DFT results

## PtIrSi (space group P4/nmm, No. 129)
MACE-MPA-0 (machine-learned potential) results
V/N: 14.9 Å^3/atom

## LiZrRuBi (space group F-43m, No. 216)
LDA (VWN) results
calculated minimum vertical band gap: 0.897 eV

## NaCs4NBr2 (space group R-3m, No. 166)
r2SCAN meta-GGA results
V/N: 38.2 Å^3/atom

## TaTi2N3 (space group R32, No. 155)
DFT (PBEsol) results
lowest optical-branch frequency at the BZ center (negative for an imaginary mode): 241.5 cm^-1
basal-plane resistivity due to electron-phonon scattering at 300 K: 24.77 μΩ·cm
e-ph resistivity at 300 K (I ∥ c): 43.61 μΩ·cm
electron-phonon coupling constant λ: 0.550
electronic mean free path ℓ at 300 K: 3.282 nm